When huanzalaite (magnesium tungstate) is calculated with DFT-r2SCAN, the highest principal lattice thermal conductivity (LTC) at room temperature from an r2SCAN phonon BTE calculation is 10.25 W/mK and the lattice thermal conductivity enhancement on isotopic purification at room temperature (r2SCAN) is 1.0 %.
We ran r2SCAN+rVV10 on RbPSe₃ (space group P3₁21) and found that its phononic thermal conductivity κ_ph parallel to the crystallographic a axis at room temperature from the BTE at the r2SCAN level is 0.25 W/mK, its component of the lattice thermal conductivity tensor along b at room temperature (DFT-r2SCAN, BTE) is 0.25 W/mK, its κ_L along c at room temperature (r2SCAN-BTE) is 0.40 W/mK, its thermal-conductivity-weighted median phonon mean free path at room temperature from r2SCAN BTE calculations is 5.5 nm, its directionally averaged lattice thermal conductivity κ_l at room temperature for a monoisotopic composition (Peierls–Boltzmann equation, r2SCAN) is 0.30 W/mK and its four-phonon scattering fraction for heat-carrying modes at room temperature from the Boltzmann transport equation with r2SCAN is 24.1 %.
We ran r2SCAN+rVV10, harmonic on the thallium titanium oxide Tl₂Ti₄O₉ (space group C2/m) and found that its lowest Γ-point optical phonon frequency (r2SCAN, negative if imaginary) is -7 1/cm, its highest Γ-point phonon frequency without LO-TO splitting (r2SCAN) is 911 1/cm, its lowest r2SCAN phonon frequency at zone-boundary points q = G/2 (negative if imaginary) is -15 1/cm, its r2SCAN imaginary soft-mode frequency (most negative value, 0 if none) is -15 1/cm and its max. phonon freq. (r2SCAN) is 930 1/cm.
When ordered MgGe₀.₅Si₀.₅N₂ (space group Pc) is calculated with DFT-HSE06, the HSE06 main Raman peak position in the region above 50 cm⁻¹ is 617 1/cm, the Raman scattering efficiency of the strongest peak above 50 cm⁻¹ (HSE06) is 46.3 10⁻⁹ per cm and steradian, the HSE06-calculated total Raman efficiency S_tot for shifts above 50 cm⁻¹ without LO lines is 171.7 10⁻⁹ per cm and steradian, the fraction of the total integrated Raman intensity in the strongest peak (HSE06) is 27 % and the highest Γ-point phonon frequency without LO–TO splitting (HSE06) is 907 1/cm.
We ran HSE06 with independent particles, at long wavelengths on Ba3SeO6 (space group R-3) (wavelength: 204) and found that its independent-particle refractive index n(λ → ∞) from the HSE06 band structure is 1.91 and its HSE06 independent-particle birefringence in the long-wavelength limit is 0.011.
We ran r2SCAN+rVV10 on YSb₃S₆ (space group P2₁/m) and found that its calculated E_gap is 1.20 eV.
When cesium manganese ferrocyanide (Cs₂MnFe(CN)₆) (space group Fm3̄m) is calculated with DFT-r2SCAN, the mass per unit volume is 3.07 g/cm^3, the energy relative to competing phases is -1 meV/atom and the atomisation energy per atom is 5.51 eV atom⁻¹.
When the lanthanum yttrium scandium oxide LaY₃Sc₄O₁₂ (space group Pm) is calculated with DFT-HSE06, the calculated E_gap is 6.14 eV.
We ran AMSET (on r2SCAN's bands) on Ba₂GeTe₂Se₂ (space group P2₁/m) and found that its μ_e in the photodiode is 14.0 cm² V⁻¹ s⁻¹ and its μ_p in the photodiode is 19.9 cm² V⁻¹ s⁻¹.
When Li(C₂H₃N)(BF₄) (space group P2₁/c) is calculated with DFT-r2SCAN, the mass per unit volume is 1.62 g/cm^3, the energy relative to competing phases is 166 meV/atom and the atomisation energy per atom is 4.79 eV atom⁻¹.
We ran HSE06 with spin-orbit coupling on the Na-Au-Bi compound Na₂AuBi (space group Cmcm) and found that its signed inversion gap at the HSE06 level (positive if normal, negative if inverted) is 0.47 eV, its E_g (HSE06+SOC) is 0.44 eV and its topological energy gap from the HSE06 hybrid functional is 0.00 eV.
We ran DFT-r2SCAN on KNd(CO₃)₂(102̄) surface (space group Pmn2₁) and found that its γ_surf is 0.51 J/m^2.
We ran r2SCAN, from the Fermi surface on the scandium hafnium nitride ScHfN₂ (space group P6₃/mmc) and found that its mean plasma frequency is 4.20 eV.
When SrIrIn2 (space group Cmcm) is calculated with DFT-r2SCAN, the calculated E_gap is 0.00 eV.
When Ag₂InBSe₄ (space group I4̄) is calculated with G0W0 with spin-orbit coupling, the calculated E_gap is 1.55 eV.
When La2Te (space group I4/mmm) is calculated with DFT-r2SCAN, the shear modulus of elasticity is 27 GPa and the Young modulus is 70 GPa.
We ran r2SCAN+DMFT at 600 K with J = 0.2 eV and a fixed double counting on the cobalt iron silicide Co₂FeSi (space group Fm3̄m) (j: 0.2, double counting: fixed, bands: r2scan, kelvin: 600) and found that its sensitivity of the electrical resistivity to a factor-of-ten decrease in the assumed scattering rate is 38 % and its paramagnetic DMFT electronic thermal conductivity at 600 K is 17.8 W/mK.
When SrLaMgTaO₆ (space group Pc) is calculated with DFT-HSE06, the cell volume per atom is 12.7 Å³ per atom.
When the calcium molybdenum telluride CaMo₆Te₈ (space group R3̄) is calculated with r2SCAN+rVV10, the formation energy is -0.47 eV atom⁻¹.
When Bi2MoO6 (space group Pca21) is calculated with DFT-r2SCAN, the net magnetization is 0.00 μB per atom.
When the Sm-Sn-Bi compound SmSnBi (space group Cmcm) is calculated with r2SCAN+rVV10, the intermediate principal plasma energy normalized to the largest is 0.95, the planar-surface α_s is 38 %, the visible light transmittance of a film 200 nm thick is 0.00 %, the plasmonic FOM (−Re ε/Im ε) at 555 nm is 0.01, the reflectance R at λ = 555 nm is 51 % and the reflectance difference between polarizations at 555 nm is 2 points.
We ran the Boltzmann equation for a metal (on r2SCAN's electron-phonon coupling, with PBEsol's spin-orbit correction) on Zr₂GeTe (space group P6₃/mmc) (spin-orbit: if heavy) and found that its phonon contribution to the electrical resistivity at room temperature at the r2SCAN level, with any spin-orbit coupling (SOC) correction included is 33.30 μΩ cm, its ρ_ph(300 K) along the most conductive axis is 30.09 μΩ cm, its ρ_max/ρ_min over crystal directions is 1.41, its electron λ_mfp (300 K, r2SCAN, any SOC correction applied) is 13.0 nm, its τ_Drude (300 K, r2SCAN, SOC-corrected where applicable) is 26.1 fs and its 300 K resistivity of 8-nm-wide square nanowires from r2SCAN, corrected for spin-orbit interaction where applicable is 66.6 μΩ cm.
We ran DFT-r2SCAN on L10 PdAu(101) surface and found that its electron work function is 5.32 eV.
We ran DFT-r2SCAN on the zinc indium tin nitride ZnIn₂SnN₄ (space group I4̄2m) and found that its shear modulus of elasticity is 61 GPa and its Young modulus is 159 GPa.